DFT results

C_Ni in NiSi(111) (Ni/Si-terminated, site depth 1.7 Å), axis convention b < a < c, C relaxes away from the substitutional site / rev-vdW-DF2 (remark: this method missed its lab check on pure metals) / substitutional incorporation energy of C from CH<sub>4</sub> gas, with 2 H<sub>2</sub> released and the displaced Ni placed in ferromagnetic solid Ni: 3.57 eV / segregation energy E<sub>seg</sub> with respect to the same type of site at a depth of 4.0 Å (negative if this site is favoured): -0.38 eV
regular network Ga-O bond near the interface of a-In<sub>3</sub>GaZn<sub>2</sub>O<sub>8</sub> with an a-Al<sub>2</sub>O<sub>3</sub> overlayer, 0.4 Å into the amorphous Al2O3 from interface 1, total charge 0, reaction: Ga-O + H2 → Ga-H + H-O / HSE06 + transition-state theory with a kT/h prefactor (remark: one path at one site in one model; not checked against measurements) / log10(k<sub>f</sub>/s⁻¹) with zero-point energy correction at 125 °C: -4.4 / log10(k<sub>f</sub>/s⁻¹) with zero-point energy correction at 400 °C: 2.9